Calculated properties

formula; symmetry; case; method; remark; result; expt.
(110) Heusler LiIrGa2 surface; -; 8.5 Å thick film; DFT (LDA); doubtful: it includes the strain energy of another functional's geometry; surface energy per unit area 1.4 J/m²; -
WMoN2; P-6m2; (11-20) surface, 7.1 Å film; DFT-PBEsol; -; "average distance from each atom to its closest neighbor 2.102 Å; film thickness (nucleus to nucleus) 5.559 Å; closest atom–atom distance 2.052 Å"; -
LiCrPBr; P3m1; -; SevenNet-l3i5 (machine-learned potential); -; "G_Hill 21.84 GPa; E_VRH 55.78 GPa; elastic constant C11 82.45 GPa; elastic constant C12 28.34 GPa; elastic constant C13 17.18 GPa; elastic constant C33 85.20 GPa"; -
Ta2HfAlC2; P-6m2; -; DFT-PBE; -; "cell length a 3.190 Å; c lattice constant 19.14 Å"; -
TiNbSi4; F222; -; DFT-PBE; -; density of states within about 0.2 eV of the Fermi energy 0.263 states/eV per atom; -
(100) orthorhombic barium hydride surface; -; 6.6 Å thick film; DFT-r2SCAN; -; E_vac − E_CBM 1.8 eV; -
BaMg14Ga; Amm2; substitutional Li impurity at the Mg site (LiMg) (site 1 of 7), site fraction 1/28; DFT (LDA); -; substitutional energy -0.2 eV; -
InGaAl2O6; Cm; -; SevenNet-0 (machine-learned potential); -; incompressibility 148 GPa; -
Ga2TaNbO8; I-42d; -; DFT-r2SCAN; -; "hole effective mass m_h* harmonically averaged over directions 1.355 mₑ; energy relative to the composition-weighted average of GaNbO4 and GaTaO4 in their I-4m2 forms 0.477 meV atom⁻¹"; -
(010) InGaAlP3 surface; Imm2; 5.9 Å thick film; DFT-PBEsol; -; E_vac − E_CBM 5.0 eV; -
cubic perovskite KZnF3; Pm-3m; -; DFT-PBEsol; -; calculated energy band gap 3.7 eV; -
SnPtS4; C2/m; -; r2SCAN+D3(BJ); -; "cell length a 12.86 Å; length of lattice vector b 3.599 Å; c lattice constant 6.226 Å; crystal density 5.795 g/cc; average distance from each atom to its closest neighbor 2.422 Å; interaxial angle β in the conventional cell 118.4 deg"; -
In2Ga2SSe3; P3m1; neutral Se-site vacancy (VSe) (site 2 of 3), biaxially strained by +1% in the (0001) plane (ordered-cell indices), supercell of 32 atoms, chemical potentials of the pure elements; DFT (LDA); doubtful: it includes the strain energy of another functional's geometry; E_f 3.2 eV; -
TiSTe; -; neutral antisite Te on the Ti sublattice (TeTi) in a sheet, 36-atom simulation cell, biaxially strained in-plane by +3%, relative to the pure elements; AM05; doubtful: it includes the strain energy of another functional's geometry; E_f 3.8 eV; -
(0001) C40 niobium disilicide surface; P6222; 4.4 Å thick film; PW91; -; work function Φ 4.4 eV; NbSi2 (P6222): work function 4.34 eV
(001) yttrium monophosphide surface; Fm-3m; 16.8 Å thick film; DFT (LDA); -; density of states within about 0.2 eV of the Fermi energy 0.109 states/eV per atom; -